DFT results

the reaction SiF* + H* → HF* + Si* on Si-terminated hexagonal MoSi2(10-11) was studied in rev-vdW-DF2 (remark: not checked against measurements), where its reaction energy (each species adsorbed separately) equals 1.53 eV.
vacancy-compensated Al-doped Pca2₁ ZrO2, Al on 6.25% of cation sites and vacancies on 1.56% of O sites ((111) film at +2% biaxial strain, one quasi-random Zr30Al2O63 cell) was studied in r²SCAN (remark: not checked against measurements), where its mean static permittivity (at fixed strain) equals 28.3, its static permittivity normal to the film (at fixed strain) equals 28.9, its mean optical permittivity equals 4.88, its static permittivity along the long axis a (at fixed strain) equals 21.7, its static permittivity along b (at fixed strain) equals 30.6 and its static permittivity along the polar axis c (at fixed strain) equals 32.5.
the dissociative (e,2e) reaction of gas-phase NbO2 leading to neutral NbO and the O⁺ ion was studied in PBE0-D3(BJ)//ωB97X-D3(BJ) (remark: not checked against measurements), where its thermochemical threshold energy at 0 K equals 20.09 eV.
AlClF2(ads) → AlClF(ads) + F(ads) on Al-terminated RuAl(100) was studied in rev-vdW-DF2 (remark: this method missed its lab check), where its activation barrier from the adsorbed reactant equals 1.14 eV and its energy of the transition state relative to the gas-phase reactant equals -1.64 eV.
a shorted capacitor of wurtzite ZnO (0001) between O-ended RuO2(101) electrodes (8 cation planes thick, rutile RuO2 strained to fit the film, abrupt single-domain model) was studied in PBEsol on r²SCAN+rVV10 geometries (remark: the same calculation in r2SCAN+rVV10 missed its lab check; carriers spilled into the film in r2SCAN+rVV10, so barriers and fields reflect a pinned band edge, not the interface; includes any change in the interface's bonding), where its change in the electron barrier on polarization switching (pointing away from the electrode minus toward it) equals 1.07 eV.
HfCl4 adsorbed on clean Ge(100)-(2×2), primitive cell, buckled dimers (coverage 0.78 per nm², intact) was studied in rev-vdW-DF2//r²SCAN+rVV10 (remark: the same calculation in r2SCAN+rVV10 missed its lab check), where its adsorption energy (negative if bound) equals -0.91 eV.
N on O's site next to a vacancy of O in InGaZnO4 [P2/m] (with its cations ordered, on the O site with 2 Ga + 2 Zn neighbours at a mean 2.03 Å and the O site with 3 In + 1 Zn neighbours at a mean 2.12 Å, net spin 0 μB at charge +3 and 1 μB at charge +2) was studied in HSE06 (remark: one charge is never the lowest (negative U); the pair isn't bound at some charges; an unsure charge correction), where its mass-weighted displacement ΔQ between the charge states (+3/+2) equals 9.90 amu^½ Å and its largest displacement of an atom between the charge states (+3/+2) equals 1.61 Å.
Within r²SCAN+rVV10, Hf0.5Zr0.5O2 in space group Pca2₁ (No. 29) ((011) film at +2% biaxial strain, one quasi-random Hf16Zr16O64 cell) is found to have an effective coordination number of Hf of 6.6, a mean bond length of Hf of 2.142 Å, an effective coordination number of Zr of 6.6, a mean bond length of Zr of 2.154 Å, an effective coordination number of O of 3.4 and a mean bond length of O of 2.148 Å.
Within harmonic transition-state theory on optB88-vdW//rev-vdW-DF2, SiF(a) → F(a) + Si(a) on the CoSi2(111) surface terminated by Si (remark: the same calculation in rev-vdW-DF2 missed its lab check on barriers; the saddle has no imaginary mode on a rigid slab) is found to have a log10 of the forward rate constant in s⁻¹ (200 °C) of 5.0, a log10 of the forward rate constant in s⁻¹ (300 °C) of 6.4, a log10 of the forward rate constant in s⁻¹ (400 °C) of 7.4 and a log10 of the backward rate constant in s⁻¹ (300 °C, per site at unit coverages) of 8.5.
Within optB88-vdW//rev-vdW-DF2, CF3C(O)2CHC(O)CF(O)O* → CF3C(O)2CHC(O)CFO* + O* on Cu(111) (remark: not checked against measurements) is found to have a reaction energy (each species adsorbed separately) of -0.67 eV.
a 5-atom In cluster on bare TiN(100) (unreacted with the surface) was studied in PBEsol (remark: the same calculation in r2SCAN+rVV10 missed its lab check; a larger cell may hold a lower, longer shape), where its energy of the heaped or upright form less the flat-lying form equals 0.23 eV.
Tricarbonyl(trimethylenemethane)ruthenium adsorbed on a full inhibitor layer of acetylacetone (enol) (bound by Hacac + OH* → C5H7O2* + H2O; 2.8 per nm²) on (0001) surface of wurtzite CoO bearing 5.7 bridging OH groups per square nanometre, representing cobalt native oxide (1.40 nm² cell) was studied in rev-vdW-DF2//r²SCAN+rVV10 (remark: not checked against measurements; this method nearly closes the oxide's gap), where its molecular adsorption energy (negative if bound) equals -0.51 eV.
Within ωB97M-V//PBE0-D3(BJ), the gas-phase reaction AlCl(NH2)2 → Al(NH2)2 + Cl (remark: not checked against measurements) is found to have a bond dissociation enthalpy at 298 K of 522.1 kJ/mol, a Gibbs energy of reaction at 298 K and 1 bar of 482 kJ/mol, a Gibbs energy of reaction at 500 K and 1 bar of 454 kJ/mol and a Gibbs energy of reaction at 700 K and 1 bar of 426 kJ/mol.
Within ωB97X-D3(BJ), gaseous BCl2(StBu) (name: (tert-butanethiolato)dichloroborane) is found to have a shortest B-Cl distance (center to ligand) of 1.753 Å, a longest B-Cl distance (center to ligand) of 1.758 Å, a B-S distance of 1.773 Å, a Cl-B-Cl angle of 117 degrees, a smallest Cl-B-S angle of 115 degrees and a largest Cl-B-S angle of 128 degrees.
Within rev-vdW-DF2, an ordered monolayer of the amine C12H27N (R-NH2 → RNH2*, R = dodecyl) on α-Al2O3 (surface orientation (0001), no adsorbates) (3.41 molecules per nm², 2 per cell) (remark: this kind of calculation missed its lab check) is found to have a monolayer thickness (from the uncoated surface's top atom to the molecules', not counting H) of 10.7 Å.
Within ωB97M-V//ωB97X-D3(BJ), the gas-phase DEA channel SeO2(OH)2 + e⁻ → SeO(OH)2⁻ (as loosely bound fragments) + O (remark: not checked against measurements) is found to have a thermochemical threshold energy at 0 K of 0.59 eV.